Calculated properties

r2SCAN+D3(BJ) predicts that a sheet of tritin tetroxide (No. 14) (1L) has a cleavage energy of 0.38 J/m2.
r2SCAN meta-GGA gives a neutral Sc antisite on the Y site (Sc_Y) (site 1 of 2) in Y3Sc2InN6 (No. 164) (36-atom cell, chemical potentials of the pure elements) a formation energy of -0.29 eV.
vdW-DF-cx predicts that Nb2Au (No. 69) has a density of states within about 0.4 eV of the Fermi level of 0.676 states/eV per atom.
r2SCAN meta-GGA predicts that PtAu2 (No. 164) has a formation energy of 0.01 eV/atom.
MS1 gives Ti3Rh2Pd (No. 123) a density of states within about 0.2 eV of the Fermi level of 1.195 states/eV per atom.
WC predicts that the (11-20) surface of AuInBi (P3m1) (4.7 Å film) (remark: doubtful: it includes the strain energy of another functional's geometry) has a surface energy of 0.65 J/m2.
HSE06 hybrid DFT gives CrAl (110) (No. 129) (12.6 Å thick) a work function of 4.60 eV.
r2SCAN meta-GGA predicts that a neutral O monovacancy (V_O) (next to 2 Lu and 2 Ti) in Lu2TiO5 (No. 11) (simulation box of 32 atoms) has a theoretical widest gap near the Fermi level of 2.467 eV and a theoretical gap between filled and empty levels of 0.884 eV.
r2SCAN meta-GGA gives Y2NiZn (110) (No. 123) (7.2 Å thick) a mean distance to the nearest neighbour of 2.879 Å, a distance between the film's outermost nuclei of 4.887 Å and a shortest distance between two atoms of 2.692 Å.
r2SCAN meta-GGA predicts that Sb substituting for Hg (site 5 of 7) in Hg7Se2Te5 (P1) (1 in 14) has a substitution energy of 1.34 eV.
r2SCAN meta-GGA predicts that SrBiO2Br (010) (No. 11) (4.2 Å thick) has a theoretical smallest direct gap of 3.579 eV.
r2SCAN+D3(BJ) gives substitutional Si on the C site (Si_C) in La3Rh2C2N3 (No. 139) (1/10 substitution) a density of states within about 0.4 eV of the Fermi level of 0.264 states/eV per atom.